First-principles data

| compound | symmetry | case | functional | remark | result |
|---|---|---|---|---|---|
| ZrGeO4 | C2/c | Mn substituting for Zr, 1 in 4 | N12 | doubtful: it includes the strain energy of another functional's geometry | substitution energy E_sub 8.0 eV |
| rhombohedral FeCuO3 | R-3 | - | PET-OMat-S+D3(BJ) (machine-learned potential) | not the ground state | cell volume per atom 10 Å³ per atom |